monoclinic zinc tungsten molybdenum oxide ZnWMoO₇ [P2₁] was studied in r²SCAN, where its formation energy equals -2.04 eV per atom. Within r²SCAN, trigonal lithium lanthanum antimonide Li₂LaSb₂ [P3̄m1] (no spin) is found to have a density of 4.69 g/cm³, a cohesive energy of 3.33 eV/atom and a states at Fermi level of 0.66 per eV per atom. Within GGA-PBE, hexagonal intermetallic ScAl₂ [P6₃/mmc] is found to have a volume of 18.2 Å³ per atom. Within GGA-PBE, ScB12 [Fm-3m] is found to have a formation energy of -0.21 eV per atom. Experimentally, ZrOS (phase not stated) has a density of 4.87 g/cm³. Within HSE, tetragonal ZrOS is found to have a theoretical least direct gap of 1.60 eV and a density of 5.68 g/cm³. Within GGA-PBE, tetragonal intermetallic ScNbGa [P4/nmm] is found to have a net magnetic moment of 0.00 μB per atom. Cs2BiClF4 [P4/mmm] was studied in r²SCAN, where its formation energy equals -2.61 eV per atom. Measurements on Rb2KRhF6 (Fm-3m) find a density of 4.01 g/cm³ (elpasolite, powder). Within r²SCAN, cubic rubidium potassium rhodium fluoride Rb₂KRhF₆ [Fm3̄m] is found to have a density of 4.02 g/cm³, an energy above competing phases of -17 meV/atom and a cohesive energy of 3.94 eV/atom. hexagonal strontium nickel germanide SrNiGe [P6₃/mmc] was studied in r²SCAN, where its density equals 5.44 g/cm³, its cohesive energy equals 3.90 eV/atom and its states at Fermi level equals 1.04 per eV per atom. hexagonal zirconium beryllium carbide ZrBeC [P6₃/mmc] was studied in r²SCAN, where its density equals 5.99 g/cm³, its energy above competing phases equals 71 meV/atom, its cohesive energy equals 6.34 eV/atom and its states at Fermi level equals 0.11 per eV per atom. cubic lanthanum magnesium carbide La₃MgC [Pm3̄m] was studied in r2SCAN+rVV10, where its density equals 5.10 g/cm³, its energy above competing phases equals 54 meV/atom, its cohesive energy equals 4.57 eV/atom and its states at Fermi level equals 1.32 per eV per atom. Within GGA-PBEsol, U3Pt3Ga8 [Immm] is found to have a largest atomic moment of 2.33 μB, a magnetisation of 0.35 T, a size of the spin polarisation at Fermi level of 77 % and a lead of parallel spins over the best other order of 15 meV per magnetic atom. Within HSE, tetragonal sodium lutetium tungsten oxide NaLuW₂O₈ [I4̄] is found to have a theoretical least direct gap of 5.25 eV. tetragonal strontium copper manganese oxide Sr₂CuMnO₅ [P4₂/mmc] was studied in r²SCAN, where its theoretical band gap equals 0.00 eV. Within r2SCAN+U, with Eu²⁺ and U = 5 eV, monoclinic EuPO₃F [P2₁/m] is found to have a position of the lowest empty 4f level by r2SCAN+U of 13.3 eV and a position of the highest filled 4f level by r2SCAN+U of 2.3 eV. monoclinic Cr₃OsO₈H₂ [C2/m] was studied in r²SCAN, where its formation energy equals -1.78 eV per atom. hexagonal intermetallic SrCdSn [P6₃mc] was studied in r²SCAN, where its bulk modulus equals 41 GPa. Within r²SCAN, Ni5Zn3Al2 [P4/mmm] is found to have a largest atomic moment of 0.20 μB, a magnetisation of 0.02 T, a size of the spin polarisation at Fermi level of 1 % and a lead of parallel spins over the best other order of 1 meV per magnetic atom. cubic beryllium boride BeB₂ [F4̄3m] was studied in GGA-PBE, where its volume equals 6.7 Å³ per atom. Within r²SCAN, tetragonal EuHF₃ [P4/nmm] is found to have a density of 5.05 g/cm³ and a cohesive energy of 4.56 eV/atom. Within GGA-PBEsol, orthorhombic intermetallic Ta₂VPt [Ama2] (remark: the magnetic order is undecided) is found to have a net magnetic moment of 0.07 μB per atom. PBr2Cl11 [C2] was studied in r2SCAN+D3, where its volume equals 31.0 Å³ per atom. Within GGA-PBE, AuGaBi [Cmce] is found to have a density of 10.85 g/cm³, an energy above competing phases of 46 meV/atom, a cohesive energy of 2.84 eV/atom and a states at Fermi level of 0.45 per eV per atom. rhombohedral zirconium tantalum molybdenum carbide Zr₆Ta₃Mo₂C₉ [R3̄m] (no spin) was studied in r²SCAN, where its density equals 8.98 g/cm³, its cohesive energy equals 7.66 eV/atom and its states at Fermi level equals 0.29 per eV per atom. orthorhombic strontium iron selenide SrFe₂Se₄ [Ama2] was studied in r2SCAN+rVV10, where its largest atomic moment equals 3.41 μB, its magnetisation equals 0.00 T and its lead of parallel spins over the best other order equals -447 meV per magnetic atom. paramelaconite (Cu₄O₃) was studied in a test of r2SCAN's magnetic order (no splitting calculated), where its mean altermagnetic splitting in HSE06 equals 0.000 eV. orthorhombic GeH₃Cl [Cmc2₁] was studied in r2SCAN+rVV10, where its formation energy equals -0.24 eV per atom. orthorhombic Bi₂O₂S [Pnnm] was studied in r2SCAN+rVV10, where its formation energy equals -1.11 eV per atom. orthorhombic KNiO₅P [Pna2₁] was studied in r2SCAN+U (remark: the magnetic order is undecided), where its largest atomic moment equals 0.92 μB, its magnetisation equals 0.00 T and its size of the spin polarisation at Fermi level equals 100 %. orthorhombic copper manganese oxide Cu₃MnO₅ [C222₁] was studied in r²SCAN, where its density equals 6.27 g/cm³, its energy above competing phases equals 196 meV/atom, its cohesive energy equals 4.21 eV/atom and its states at Fermi level equals 0.21 per eV per atom. tetragonal strontium cobalt carbide SrCo₂C₂ [I4/mmm] was studied in r²SCAN, where its volume equals 12.2 Å³ per atom. Within r2SCAN+rVV10, Na2GeN2 [C2/c] is found to have a theoretical band gap of 1.92 eV.